crystal & symmetry & system & theory & ionisation energy [eV] \\
\hline
TiS2 & - & sheet & HSE06 hybrid DFT & 6.07 \\
monoclinic Cs$_{2}$Po$_{5}$ (001) & C2/m & 5.3 Å film & HSEsol & 3.64 \\
CuSiAsS & R3m & (11-20) surface, 7.5 Å film & GGA-PBEsol & 5.20 \\
HgSb2 & I41/amd & (110) surface, 4.1 Å film & rMS-RPBEl & 4.19 \\
rhombohedral Hg$_{2}$Zn$_{3}$Se$_{2}$Te$_{3}$ (11$\bar{2}$0) & R3m & 4.3 Å film & r2SCAN meta-GGA & 5.62 \\
chalcopyrite AISe (110) & - & 6.4 Å film & GGA-PBEsol & 5.63 \\
BiInO3 & Pna21 & (100) surface, 11.9 Å film & HSE06 hybrid DFT & 6.78 \\
Mg2ZnO3 & Cmmm & (010) surface, 19.1 Å film & HSE06 hybrid DFT & 5.24 \\
trigonal CaZn$_{2}$Bi$_{2}$ (11$\bar{2}$0) & P$\bar{3}$m1 & 9.1 Å film & HSE06 hybrid DFT & 4.04 \\
orthorhombic barium zinc oxide (100) & Pnma & 14.9 Å film & DFT-LDA & 3.42 \\
HgZn$_{2}$S$_{3}$ & - & film, in (11$\bar{2}$0) orientation,, about 8 Å thick (on the ordered crystal's own axes), with Se for the outermost S & GGA-PBEsol & 5.80 \\
rhombohedral barium hexafluoronickelate(IV) & R$\bar{3}$m & (11$\bar{2}$0) face, 3.7 Å film & HISS+SOC & 11.22 \\